Compound, Space group, Theory, ΔEf [eV per atom]
trigonal AgAuNiSn, P3m1, DFT (r2SCAN), 0.20
tetragonal NbSe, P4/nmm, DFT (r2SCAN), -0.65